Computed values

1. Nb3Ru5B2 (space group P4/mbm), Cl substituting for B, 1 in 8: optPBE-vdW average DOS within approximately ±0.4 eV of the Fermi level 0.468 states/eV per atom
2. Rh3W (space group P6_3/mmc), Ir replacing W (Ir_{W}), 1/6 substitution: PBEsol average DOS within approximately ±0.4 eV of the Fermi level 0.894 states/eV per atom
3. ZnNi9Si2 (space group P4/mmm), neutral Ni-on-Si antisite (Ni_{Si}), supercell of 48 atoms: r²SCAN average DOS within approximately ±0.4 eV of the Fermi level 0.698 states/eV per atom, spin polarisation in the vicinity of the Fermi level -49.80 %, net spin magnetic moment per cell 12.03 μ_B, maximum site-projected spin moment 0.951 μ_B
4. Ag3SeF2 (space group Immm), neutral Se vacancy defect (Vac_{Se}), supercell of 30 atoms: BLYP average DOS within approximately ±0.4 eV of the Fermi level 0.202 states/eV per atom
5. Ca3Au2Ga7 (space group C2/m), neutral Ga-on-Au antisite, 36-atom cell: r²SCAN average DOS within approximately ±0.4 eV of the Fermi level 0.316 states/eV per atom
6. Sn3GaMg4 (space group P4/mmm), neutral Sn vacancy defect (Vac_{Sn}) (site 1 of 2), supercell of 32 atoms: HSE06 (remark: doubtful) average DOS within approximately ±0.4 eV of the Fermi level 0.376 states/eV per atom
7. InIrY2 (space group P4/mmm), Hg replacing In (Hg_{In}), 1/8 substitution: HSE06 average DOS within approximately ±0.4 eV of the Fermi level 0.452 states/eV per atom
8. Ga2Co2Ge (space group P-3m1), Tl replacing Ga (Tl_{Ga}), 1/12 substitution: r²SCAN average DOS within approximately ±0.4 eV of the Fermi level 0.632 states/eV per atom
9. A15 Nb3Si, Pt replacing Si (Pt_{Si}), 1/8 substitution: r²SCAN average DOS within approximately ±0.4 eV of the Fermi level 0.931 states/eV per atom
10. niobium gallium carbide MAX phase, Si replacing C (Si_{C}), 1/8 substitution: r²SCAN average DOS within approximately ±0.4 eV of the Fermi level 0.432 states/eV per atom
11. Pd2Ge (space group P31m), As replacing Ge (As_{Ge}) (site 2 of 2), 1/9 substitution: PBEsol average DOS within approximately ±0.4 eV of the Fermi level 0.214 states/eV per atom
12. Ni9PtMn2 (space group Cmmm), neutral Ni vacancy defect (Vac_{Ni}) (site 4 of 4), supercell of 24 atoms: HSE12 average DOS within approximately ±0.4 eV of the Fermi level 0.245 states/eV per atom, spin polarisation in the vicinity of the Fermi level -27.07 %, net spin magnetic moment per cell 31.61 μ_B, maximum site-projected spin moment 4.030 μ_B
13. Ti2Si3 (space group P6_3/mmc): vdW-DF-C09 average DOS within approximately ±0.4 eV of the Fermi level 0.552 states/eV per atom
14. HfPtGa (space group P-62c), In substituting for Ga, 1 in 12: HSE06 average DOS within approximately ±0.4 eV of the Fermi level 0.208 states/eV per atom
15. InNi2U2 (space group P4/mbm), Al replacing In (Al_{In}), 1/6 substitution: BEEF-vdW average DOS within approximately ±0.4 eV of the Fermi level 2.177 states/eV per atom, net spin magnetic moment per cell 20 μ_B, maximum site-projected spin moment 1.740 μ_B
16. NbTa2Cr3C6 (space group P3m1), Si replacing C (Si_{C}) (site 5 of 6), 1/24 substitution: PBEsol average DOS within approximately ±0.4 eV of the Fermi level 0.552 states/eV per atom, spin polarisation in the vicinity of the Fermi level 21.53 %, net spin magnetic moment per cell 13.44 μ_B, maximum site-projected spin moment 1.502 μ_B